Calculated properties

Within PET-OMat-S (machine-learned potential), Mn1 Sb2 in Pnnm is found to have a softest optical mode frequency at q = 0 (negative if unstable) of 61.02 1/cm.